According to r2SCAN, an In atom (bonded to 5 O; 3.89 Å from the defect) at an O vacancy holding two H (charge 0; as two H on metals; the missing O was bonded to 1 In, 1 Ga and 2 Zn; nearest metals Ga at 1.6 Å, Zn at 1.9 Å, In at 2.5 Å, Zn at 2.7 Å and Zn at 3.4 Å) in amorphous In-Ga-Zn oxide (In:Ga:Zn = 4:2:3) (remark: not checked against measurements; a learned potential made the glass; with the core hole its sign may differ) has an In 1s BE shift (initial state only) vs. mean In BE of the defect-free film of 0.01 eV and an initial-state chemical shift of the In 1s XPS binding energy from the same atom's defect-free value of -0.10 eV.